Calculated properties

substitutional C on the Si site with added F near the SiO2/4H-SiC{0001} interface, depth 5.8 Å in the 4H-SiC, SiO2 on Si-face (0001), interface 1 by TASK (remark: one site in one model; the same calculation in HSE06 missed its lab check) => (+1/-1) charge transition level above the VBM of 4H-SiC 1.51 eV